{"formula": "TiZr2C3", "sg": "P-3m1", "case": "(10-12) surface", "xc": "RPBE", "nitrogen adsorption energy calculated with the RPBE functional [eV]": -0.40}
{"formula": "NiZnLa2O6", "sg": "R-3", "xc": "DFT (r2SCAN)", "incompressibility [GPa]": 175}